DFT results

Q: What does rev-vdW-DF2 give for the band of the torsion of OH bonded to Si (one mode per cell) at the reacting site after the step O-Ru(C5H5)* + H2O → O-Ru(OH)* + CpH (earlier: RuCp2 binds at O-H and loses Cp as CpH) on SiO2(101) (α-cristobalite, 4.9 single silanols/nm²) (cell covering 1.6 square nanometres) (remark: such values missed their lab check in r2SCAN+rVV10; the product may have lower forms)?
A: The harmonic wavenumber is 761 cm-1.